Computed values

[HSE06-D3(BJ)//r2SCAN+rVV10] amorphous SiO2 with an OH coverage of 4.1 nm⁻², etch step (*O)2SiF2 + H2O(g) → (*O)SiF2(OH) + *OH (H2O breaking the Si-O back bond), at a site where one Si atom starts bonded to F at 1.58, F at 1.58, O at 1.59, O at 1.61 Å, 1.45 nm² cell (remark: not checked against measurements; one patch of a glass that a learned potential made; one site of one small amorphous model; the reference surface relaxed to a lower form; the surface is metastable, as it has a lower form): ΔE_ads before reaction (negative if bound) = -0.36 eV, energy of the product relative to the separated reactants = -0.22 eV, E_rxn at the lowest-energy site found, separated reactants → product = -0.42 eV
[hybrid DFT (HSE06)] IGZO [P2/m], pair made of N replacing O and the Zn vacancy (N_O–V_Zn), with its cations ordered, in its lowest form at each charge (remark: the supercell may bias an open shell's anisotropy; not checked against measurements): gradient of formation energy against tensile biaxial strain, (001) plane, charge -2, p-type limit (E_F at VBM) = -162 meV/%, first derivative of the defect formation energy with respect to tensile strain, [100] uniaxial stress, q = -2, Fermi level pinned at the top of the valence band = -43 meV/%